Computed values

compound, symmetry, case, method, remark, result
Mg_Nb substitutional defect in amorphous NbN, -, unweighted average over sites, r2SCAN meta-GGA, a learned potential made the glass, QTAIM charge of Mg 1.70 e; Bader atomic volume of Mg 4.8 Å^3; atomic magnetic moment of Mg 0 Bohr magnetons; NN distance around Mg 2.12 Å
titanium silicocarbide (Ti3SiC2), P6_3/mmc, "Mg_{Ti}, energetically preferred site among the inequivalent ones", r2SCAN meta-GGA, -, q_Bader(Mg) 1.66 e; Mg magnetic moment 0 Bohr magnetons; relaxation volume 4.1 Å^3; nearest Mg–C separation 2.19 Å; nearest Mg–Si separation 2.75 Å
Mo2C, Pbcn, interstitial Mg, r2SCAN meta-GGA, -, q_Bader(Mg) 1.53 e; Mg magnetic moment 0 Bohr magnetons; relaxation volume 13.1 Å^3; nearest Mg–C separation 2.32 Å; nearest Mg–Mo separation 2.36 Å
interstitial Mg atom in borosilicate glass with a B:Si ratio of 4:15, -, "defect charge +2, ensemble average over cells", r2SCAN meta-GGA, the glass is a bond-switching model, "Mg Bader charge, transition-state configuration of migration 1.77 e; total spin moment at the transition state (TS) of the hop 0.0 Bohr magnetons; nearest-neighbor distance of Mg at the transition state of migration 1.96 Å; glass strain energy at the top of the migration barrier 2.29 eV"